First-principles data

When Ni3AgAl2 in P4/mmm, tetragonal is calculated with TM, the volume is 12.3 Å³ per atom.
When LaY2Ga3N6 in C2, monoclinic is calculated with SOGGA, the volume is 13.9 Å³ per atom.
We ran BLYP on ordered Ta1.5Nb0.5O5 in Pm, monoclinic and found that its volume is 18.0 Å³ per atom.
When RuRhCrFeP4 in Pm, monoclinic is calculated with PBEsol, the volume is 12.3 Å³ per atom.
We ran mBEEF on ordered In0.25Al0.625Ga0.125Sb0.25As0.75 in Fmm2, orthorhombic and found that its volume is 25.7 Å³ per atom.
We ran PET-OMat-S (machine-learned potential) on Ti2MoCo3Si3 in Amm2 and found that its volume is 12.9 Å³ per atom.
When Hg2Zn3Te5 in I-4m2 is calculated with Stillinger-Weber (force field), the volume is 30.4 Å³ per atom.
When Mg2Rh2Si in P4/mbm, tetragonal is calculated with PBEsol, the volume is 15.8 Å³ per atom.
When ordered Sn0.75Si0.75Ge0.5C in Cm, monoclinic is calculated with PBEsol, the volume is 16.4 Å³ per atom.
When MgAu4Zn2Al in R-3m, rhombohedral is calculated with PBEsol, the volume is 15.9 Å³ per atom.
When Zr4NiCu in P4/mcc, tetragonal is calculated with EAM (force field), the volume is 17.9 Å³ per atom.
We ran r2SCAN+D3(BJ) on ordered ZrIBr0.75Cl0.25 in P1, triclinic and found that its volume is 29.5 Å³ per atom.